Simulation summary

Calculations on bare Al(100) following fluorine adsorption, 12.6 × 10¹⁴ cm⁻² F added (lateral cell area of 1.27 nm²) with rev-vdW-DF2//r²SCAN+rVV10 (remark: a rebuilt layer, which a real surface needn't reach; r2SCAN+rVV10 missed its lab check on level shifts) yield a work function of 4.24 eV and a Δφ vs. the unmodified surface of -0.20 eV.
With RPBE//rev-vdW-DF2, we obtain for cyclo[C(CHC)CHCHCHCH](ads) on Ni(111) (remark: the same calculation in rev-vdW-DF2 missed its lab check) an E_f (vs. CH4(g), H2(g)) of 9.54 eV.
With LAK with a full core hole on r²SCAN geometries, we obtain for an O atom (of a hydroxyl; neighbours Ga at 1.81 Å (which has 4 O), Zn at 1.96 Å (4 O); H at 1.034 Å; 1.03 Å from the defect) at interstitial H (charge +1; as a hydroxyl; nearest metals Ga at 2.2 Å, Zn at 2.3 Å, Zn at 2.4 Å, In at 3.1 Å and Ga at 3.1 Å) in low-density non-crystalline InGaZnO4 (mass density 4.75 g/cm³) (broadening of 1 eV, energy axis shifted so the ZnO peak matches experiment) (remark: not checked against measurements; a learned potential made the glass; includes a lasting rearrangement of the glass) an O K-edge XAS peak cross-section (1st of 3 peaks) of 0.99 Mb, a σ_peak (O K-edge, 2nd of 3 peaks) of 0.92 Mb and an O K-edge absorption cross section at the 3rd of 3 peaks of 1.12 Mb.
Calculations on O interstitial at the Σ3 (112)[1-10] symmetric tilt grain boundary in CsCl-type IrAl (minimum-energy interstitial configuration, one solute per 0.88 nm²) with r²SCAN (remark: not checked against measurements) yield an interstitial segregation energy with respect to bulk IrAl (negative if segregation is exothermic) of -2.06 eV.
Calculations on the cleavage of the Si–F bond by water, assisted by HF, in the SiH2(SiH3)–F cluster model of halogen-etched silicon in aqueous solution (associative pathway, 3 additional explicit waters, etchant concentration 1 mol/L) with DLPNO-CCSD(T)/CBS//B3LYP-D4 plus ωB97M-V/SMD solvation (remark: this method missed its lab check; no saddle was found, so a constrained structure stands in for it) yield a G(TS1) − G(separated reactants) for Si–O formation at 25 °C of 39.1 kJ/mol.
Calculations on an additional rhenium atom in the amorphous Ta2N matrix (atom relaxed after insertion at the largest voids, unweighted mean over sites) with r²SCAN (remark: this method missed its lab check; a learned potential made the glass; a lower path may be missing; single hops understate the barrier to diffusion) yield a smallest single-jump activation barrier of 1.97 eV and a solution energy at the transition state of the lowest-barrier hop (bulk Re reference) of 2.56 eV.
Calculations on the elementary reaction Si2H6* → SiH3SiH2* + H* on the Si-terminated (111) surface of C54-phase TiSi2 at a preadsorbed Cl coverage of 10.3 nm⁻² (simulation cell of 1.36 nm² in the surface plane) with harmonic transition-state theory on optB88-vdW//rev-vdW-DF2 (remark: the same calculation in rev-vdW-DF2 missed its lab check on clean surfaces' barriers; the layer has a lower arrangement that the search missed; the barrier may be too high, as the path starts above the reactants' lowest state; the surface itself rearranges; counts from the reactant's rearranged layer; the top may be too high, as its layer is in a higher form than the reactant's; may include a further rebuilding of the surface) yield a log10 of the reactive uptake coefficient at 300 °C, excluding site blocking by the layer of -14.4.
With RPBE//rev-vdW-DF2, we obtain for the loss of one H atom from adsorbed CH2C(C)C(CH)CH2 to the Ru(10-15) surface, leaving CH2C(C)C(C)CH2* and H* (remark: not checked against measurements) a surface reaction energy ΔE, each adsorbate in its own cell of -0.38 eV.
With r²SCAN+rVV10, we obtain for a Cl atom (in ClMoO2; bonded to Mo, and to W of the surface) of reacted MoO2Cl2 (split into ClMoO2 (on W) and Cl (on W)) on clean W(110) surface (coverage 0.88 × 10¹⁴ cm⁻²) (remark: other products may be lower) a Cl–Mo bond length of 2.42 Å, a Cl–W bond length to the surface of 2.57 Å and a height h above the top non-H atom of the adsorbate-free slab of 2.7 Å.
With r²SCAN+rVV10//rev-vdW-DF2, we obtain for the reaction AlH(CH3)2* + CoCl2* → AlH(CH3)2Cl* + CoCl* on Al/Co-terminated CoAl(110) (remark: this method puts whole depositions too far uphill; the energy of spin polarization is rev-vdW-DF2's; the program warned about an electronic state; the slab's lower magnetic state isn't used) a surface reaction energy ΔE, each adsorbate in its own cell of 0.14 eV.
Calculations on H_i near the a-Al2O3/a-InGa3Zn2O8 interface (distance to interface 1 = 0.6 Å, in a-InGa3Zn2O8, CN(O) = 1 at q = +1, CN(Ga) = 1 and CN(Zn) = 1 at q = -1) with HISS (remark: one site in one model; shallow levels aren't counted) yield a lowest-formation-energy charge state across the whole amorphous InGa3Zn2O8 band gap of 1 e.
Calculations on an In atom (bonded to 5 O; to 6 O without the defect; 4.00 Å from the defect) at interstitial H (charge -1; as a hydroxyl; nearest metals In at 2.6 Å, In at 2.7 Å, In at 2.7 Å, In at 2.8 Å and In at 2.9 Å) in amorphous In2O3 with LAK on r²SCAN geometries (remark: such values missed their lab check, which had only other elements; a learned potential made the glass; it may ionize in a larger cell; metals trap two of the electrons, and in HSE06 such forms are almost never as stable as charge +1) yield a ¹¹⁵In nuclear quadrupole coupling constant (C_Q) of 106 MHz.
With transition-state theory on r²SCAN+rVV10, we obtain for the reaction O-H* + AlHMe2 → O-AlMe2* + H2 (AlHMe2 = hydridodimethylaluminium) on methylated a-SiO2 representing SiOCH, with surface densities of 2.8 nm⁻² for Si-CH3 and 1.4 nm⁻² for OH (1.45 nm² supercell, gas pressure 10 Pa) (remark: this method missed its lab check on sticking probabilities; one patch of a glass that a learned potential made; the slab may have a lower form) an Arrhenius activation energy of the reaction from the adsorbed state at 250 °C of 0.30 eV, a lg(A/s⁻¹) for the forward reaction of the adsorbed reactant, T = 250 °C of 12.8, a log10 of the first-order rate constant for reaction of the adsorbed species, in s⁻¹, at 250 °C of 9.9, a log10 of the rate constant of the reverse reaction in s⁻¹ at 250 °C of -0.6 and a base-10 logarithm of the reactive sticking coefficient, 250 °C of 0.0.
Calculations on the aqueous cleavage of the Si-N bond of SiF2-NH in the ring SiF2NH(SiH2NH)2 (a cluster model of silicon nitride) by water (3 further explicit waters, in pure water, an alternative to the lowest path found, associative path) with LC-ωPBE-D3(BJ)/SMD//B3LYP-D4 (remark: this method missed its lab check; ωB97M-V's Si-N barriers are far below those from measured etch rates) yield an effective activation Gibbs energy at 25 °C (maximum rise above the lowest preceding minimum, reactants included) of 54.5 kJ/mol.
Calculations on the protonolysis reaction TaF5(g) + H2O2(g) → Ta(OOH)F4(g) + HF(g) with transition-state theory with Eckart tunneling on ωB97M-V//ωB97X-D3(BJ) (remark: this method missed its lab check on rates) yield a log₁₀ of the rate coefficient in cm³ molecule⁻¹ s⁻¹ at 100 °C in the high-pressure limit of -16.2, a log₁₀ of the rate coefficient in cm³ molecule⁻¹ s⁻¹ at 200 °C in the high-pressure limit of -15.7, a log₁₀ of the rate coefficient in cm³ molecule⁻¹ s⁻¹ at 300 °C in the high-pressure limit of -15.3 and a log₁₀ of the rate coefficient in cm³ molecule⁻¹ s⁻¹ at 400 °C in the high-pressure limit of -15.0.
With harmonic transition-state theory on optB88-vdW//rev-vdW-DF2, we obtain for the reaction MoH2Cp2* + H* → MoH2(Cp)* + CpH* on Mo(110) precovered with 4.6 H per nm² (simulation cell of 1.75 nm² in the surface plane) (remark: the same calculation in rev-vdW-DF2 missed its lab check on clean surfaces' barriers; the barrier may be too low, as DFT didn't follow the whole path; DFT didn't follow the whole path; may be too fast, as any rise to the separated fragments isn't counted) a base-10 logarithm of the per-site forward rate constant in s⁻¹ at 200 °C and unit coverages of 0.3, a base-10 logarithm of the per-site forward rate constant in s⁻¹ at 300 °C and unit coverages of 2.5 and a base-10 logarithm of the per-site forward rate constant in s⁻¹ at 400 °C and unit coverages of 4.1.
With GGA-PBEsol, we obtain for Ni_2 cluster on 1L-WSe2 (no reaction with the surface) (remark: the same calculation in r2SCAN+rVV10 missed its lab check; an atom lies within the surface; the flat form isn't level) an energy of the heaped or upright form less the flat-lying form of 1.42 eV.
With LAK on r²SCAN geometries, we obtain for a Zn atom (bonded to 5 O at 1.93 to 2.21 Å) in a-InGaZnO (In:Ga:Zn = 3:2:1) (pristine, quenched model 1) (remark: such values missed their lab check; a learned potential made the glass) a ⁶⁷Zn NMR quadrupolar coupling parameter C_Q of -16.9 MHz.
Calculations on nitrogen incorporated in place of oxygen in an amorphous oxide of In, Ga and Zn in the atomic ratio 2:3:1 (O site, original bond lengths 1.87 Å (Ga), 2.12 Å (In), 2.14 Å (In), Fermi energy at the CBM, relative to ½N2 and ½O2) with HSE06 (relaxed in HSE06) (remark: a learned potential made the glass; not checked against measurements, and a related check on crystals missed; one site in one model) yield a formation energy of the defect in the +1 charge state of 5.25 eV, a formation energy of the defect in the 0 charge state of 4.62 eV and a formation energy of the defect in the -1 charge state of 3.78 eV.
With RPBE//rev-vdW-DF2, we obtain for the c-C5* → CCCCC* step on the Ir (211) facet (ring-C5: a ring of bare carbon atoms) an activation barrier relative to the adsorbed reactant of 0.67 eV.
Calculations on H interstitial migration in orthorhombic MoN (#62) (∥ [010] (fastest axis), w/o tunneling) with PBEsol + harmonic transition-state theory on rescaled r²SCAN geometries and vibrations (remark: not checked against measurements; most of the impurity would be trapped at vacancies, so a measured diffusivity would be lower) yield a log10 diffusivity (m²/s, T = 100 °C) of -20.3, a log10 diffusivity (m²/s, T = 400 °C) of -13.9, a log10 diffusivity (m²/s, T = 800 °C) of -10.9, a diffusion Ea (local Arrhenius slope, 400 °C) of 1.07 eV and a base-10 logarithm of the Arrhenius prefactor for diffusion in m²/s at 400 °C of -5.8.
Calculations on the gas-phase dissociative electron attachment e⁻ + ZnMe(SiCl3) → ZnMe⁻ + SiCl3 with B2GP-PLYP-D3(BJ)//ωB97X-D3(BJ) (remark: not checked against measurements) yield a thermochemical threshold at 0 K of 2.31 eV.
Calculations on perovskite-structured SrTiO3 ((111) film at +1% biaxial strain, space group Cc, pseudocubic axes a ≤ b ≤ c, single domain at 0 K and fixed strain) with r²SCAN+rVV10 with PBEsol's Born charges and ε∞ (remark: this method missed its lab check; a very soft mode makes the permittivity uncertain normal to the film; functionals disagree over twofold along one direction; functionals disagree on how polar it is; the cell is polar, so this may be a frozen ferroelectric's response; omits the quantum motion that keeps real SrTiO3 non-polar) yield an isotropic average of the static dielectric tensor of 282, a static dielectric constant εs normal to the film plane of 207, a static dielectric constant along a of 174, a static permittivity εb of 370 and a c-axis static κ of 301.
Calculations on Y adatom on free-standing monolayer InSe with r²SCAN+rVV10 (remark: the same atoms are lower as another defect; not checked against measurements) yield an E_form of the neutral defect relative to bulk hcp Y of 0.78 eV.